Calculations on Ag2La4C (C2/m) with r2SCAN yield a bulk elastic modulus of 45 GPa.
With r2SCAN+rVV10, we obtain for SnP2Se3S3 (R3) a magnitude of CQ(S) of 28.9 MHz and a highest NQR transition frequency for S of 16.7 MHz.
Calculations on defect chalcopyrite mercury indium selenide with r2SCAN+rVV10 yield an occupied Se 4p band center relative to the valence band maximum of -2.16 eV.
With HSE06, we obtain for CrO5P (Cc) a theoretical smallest direct band-gap energy Eg,dir of 3.48 eV.